With r2SCAN+rVV10, we obtain for C₁₄H₁₀BrN₃ (Cc) a 2p-projected electron count per C site in the occupied bands of 2.7, a normalized first moment of the occupied C 2p projected density of states about the VBM of -5.57 eV, a 1s-projected electron count per H site in the occupied bands of 0.7, a normalized first moment of the occupied H 1s projected density of states about the VBM of -6.81 eV, a 2p-projected electron count per N site in the occupied bands of 3.4 and a normalized first moment of the occupied N 2p projected density of states about the VBM of -4.99 eV.
Calculations on C26H16N2S2 (P-1) with r2SCAN+rVV10 yield a 2p-projected electron count per C site in the occupied bands of 2.7, a normalized first moment of the occupied C 2p projected density of states about the VBM of -5.48 eV, a 1s-projected electron count per H site in the occupied bands of 0.7, a normalized first moment of the occupied H 1s projected density of states about the VBM of -6.62 eV, a 2p-projected electron count per N site in the occupied bands of 3.5 and a normalized first moment of the occupied N 2p projected density of states about the VBM of -4.13 eV.
Calculations on Ba₁₁Bi₉O₃₀ (P1̄) with r²SCAN yield a 5p-projected electron count per Ba site in the occupied bands of 5.9, a barycentre of the filled part of the Ba 5p band referenced to the Fermi energy of -11.78 eV, a 6s-projected electron count per Bi site in the occupied bands of 1.3, a barycentre of the filled part of the Bi 6s band referenced to the Fermi energy of -9.03 eV, a 6p-projected electron count per Bi site in the occupied bands of 1.2 and a barycentre of the filled part of the Bi 6p band referenced to the Fermi energy of -4.58 eV.
With r2SCAN+rVV10, we obtain for C₁₄H₁₉CrNO₂S₂ (P1̄) a 2p-projected electron count per N site in the occupied bands of 3.4, a normalized first moment of the occupied N 2p projected density of states about the VBM of -6.36 eV, a 1s-projected electron count per H site in the occupied bands of 0.7, a normalized first moment of the occupied H 1s projected density of states about the VBM of -5.95 eV, a 3d-projected electron count per Cr site in the occupied bands of 5.1 and a normalized first moment of the occupied Cr 3d projected density of states about the VBM of -1.88 eV.
Calculations on Y5CuZn4 (P4/mmm) with r²SCAN yield a 4d-projected electron count per Y site in the occupied bands of 2.5, a barycentre of the filled part of the Y 4d band referenced to the Fermi energy of -1.80 eV, a 3d-projected electron count per Cu site in the occupied bands of 9.7, a barycentre of the filled part of the Cu 3d band referenced to the Fermi energy of -3.14 eV, a 3d-projected electron count per Zn site in the occupied bands of 9.9 and a barycentre of the filled part of the Zn 3d band referenced to the Fermi energy of -7.21 eV.
Calculations on TaV6Mo5 (Cmmm) with r²SCAN yield a 5d-projected electron count per Ta site in the occupied bands of 4.1, a barycentre of the filled part of the Ta 5d band referenced to the Fermi energy of -1.94 eV, a 3d-projected electron count per V site in the occupied bands of 3.9, a barycentre of the filled part of the V 3d band referenced to the Fermi energy of -1.52 eV, a 4d-projected electron count per Mo site in the occupied bands of 5.4 and a barycentre of the filled part of the Mo 4d band referenced to the Fermi energy of -2.09 eV.
Calculations on PbC₁₂N₄H₁₀Br₂ (P1̄) with r2SCAN+rVV10 yield a 6s-projected electron count per Pb site in the occupied bands of 2.0, a normalized first moment of the occupied Pb 6s projected density of states about the VBM of -6.07 eV, a 6p-projected electron count per Pb site in the occupied bands of 1.1, a normalized first moment of the occupied Pb 6p projected density of states about the VBM of -2.49 eV, a 2p-projected electron count per C site in the occupied bands of 2.7 and a normalized first moment of the occupied C 2p projected density of states about the VBM of -5.50 eV.
Calculations on Mg₄In₅Sn₂ (P2/m) with r²SCAN yield a 5s-projected electron count per In site in the occupied bands of 1.3, a barycentre of the filled part of the In 5s band referenced to the Fermi energy of -5.23 eV, a 5p-projected electron count per In site in the occupied bands of 2.3, a barycentre of the filled part of the In 5p band referenced to the Fermi energy of -3.14 eV, a 5s-projected electron count per Sn site in the occupied bands of 1.6 and a barycentre of the filled part of the Sn 5s band referenced to the Fermi energy of -7.12 eV.
Calculations on Sr3NiInO6 (C2/c) with r2SCAN+U yield a 3d-projected electron count per Ni site in the occupied bands of 8.1, a normalized first moment of the occupied Ni 3d projected density of states about the VBM of -3.47 eV, a 5s-projected electron count per In site in the occupied bands of 0.6, a normalized first moment of the occupied In 5s projected density of states about the VBM of -5.21 eV, a 5p-projected electron count per In site in the occupied bands of 0.7 and a normalized first moment of the occupied In 5p projected density of states about the VBM of -3.18 eV.
With r²SCAN, we obtain for HfFeCoB₂ (I4̄m2) a 5d-projected electron count per Hf site in the occupied bands of 3.0, a barycentre of the filled part of the Hf 5d band referenced to the Fermi energy of -3.66 eV, a 3d-projected electron count per Fe site in the occupied bands of 6.7, a barycentre of the filled part of the Fe 3d band referenced to the Fermi energy of -3.21 eV, a 3d-projected electron count per Co site in the occupied bands of 7.8 and a barycentre of the filled part of the Co 3d band referenced to the Fermi energy of -2.67 eV.
With r2SCAN+rVV10, we obtain for Ba₂Au (P3̄m1) a 5p-projected electron count per Ba site in the occupied bands of 6.0, a barycentre of the filled part of the Ba 5p band referenced to the Fermi energy of -14.58 eV, a 5d-projected electron count per Au site in the occupied bands of 9.8 and a barycentre of the filled part of the Au 5d band referenced to the Fermi energy of -4.98 eV.
Calculations on HfS2 (R-3m) with r2SCAN+rVV10 yield a 5d-projected electron count per Hf site in the occupied bands of 2.6, a 3p-projected electron count per S site in the occupied bands of 4.6 and a normalized first moment of the occupied S 3p projected density of states about the VBM of -2.41 eV.